an N vacancy with added O near the interface of Al2O3 on GaN(0001) (1.5 Å from the Al2O3/Ga-face GaN(0001) interface (interface 1), on the GaN side) was studied in HISS (remark: one site in one model; the defect moves or rebonds away from this site; includes a wider rearrangement of the stack; not checked against measurements), where its passivation reaction energy (negative if exothermic) exchanging atoms with O2 molecules (Fermi level at mid-gap of GaN) equals -4.34 eV and its passivation reaction energy (negative if exothermic) from H2O, releasing H2 (Fermi level at mid-gap of GaN) equals -1.58 eV.
Within hybrid DFT (HSE06), a Si dangling bond (backed by three C) with added O near the interface of SiO2 on the polar faces of 4H-SiC (0.8 Å into the 4H-SiC from interface 1, the Si face, (0001), of 4H-SiC against SiO2) (remark: one site in one model; the site was built around H, so may be tight; a lower structure may be missing; the passivant also bonds to other atoms; not checked against measurements) is found to have a passivation reaction energy (negative if exothermic) exchanging atoms with O2 molecules (Fermi level at mid-gap of 4H-SiC) of -2.67 eV and a passivation reaction energy (negative if exothermic) from H2O, releasing H2 (Fermi level at mid-gap of 4H-SiC) of -0.05 eV.